1. initially bare cubic TaN(100), after adsorbing 7.8 O per nm², 0.77 nm² cell: r²SCAN+rVV10 (remark: a rebuilt layer, which a real surface needn't reach; from a provisional projection; r2SCAN+rVV10's magnetism here may be an artefact; the starting surface has a lower form) ⟨ICOHP⟩ of intact Ta–N back bonds before modification (lifted surface Ta bearing 4 added O) -3.91 eV, mean ICOHP of unbroken Ta–N backbonds after surface modification (lifted surface Ta bound to 4 added O) -7.92 eV